DFT results

We ran DFT-r2SCAN on TaNbO4 (space group C2/m) and found that its BTE-calculated LTC along the a axis at 300 K using r2SCAN is 9.92 W/(m K), its BTE-calculated b-direction phonon thermal conductivity κ_ph at 300 K in r2SCAN is 14.79 W/(m K), its κ_L,c(300 K) from DFT (r2SCAN) + phonon BTE is 9.54 W/(m K), its phonon MFP at 50% of cumulative κ_L at 300 K from the Boltzmann transport equation with r2SCAN is 59.3 nm, its average LTC at 300 K excluding isotope scattering, from r2SCAN Boltzmann transport calculations is 11.30 W/(m K) and its four-phonon scattering rate of heat-carrying phonons normalized to their total rate at 300 K (Boltzmann equation, r2SCAN functional) is 4.0 %.

We ran DFT-r2SCAN on scheelite-type YAsO4 (space group I41/a) and found that its BTE-calculated LTC along the a axis at 300 K using r2SCAN is 13.05 W/(m K), its BTE-calculated b-direction phonon thermal conductivity κ_ph at 300 K in r2SCAN is 13.05 W/(m K), its κ_L,c(300 K) from DFT (r2SCAN) + phonon BTE is 8.85 W/(m K), its phonon MFP at 50% of cumulative κ_L at 300 K from the Boltzmann transport equation with r2SCAN is 29.3 nm, its average LTC at 300 K excluding isotope scattering, from r2SCAN Boltzmann transport calculations is 11.66 W/(m K) and its four-phonon scattering rate of heat-carrying phonons normalized to their total rate at 300 K (Boltzmann equation, r2SCAN functional) is 2.7 %.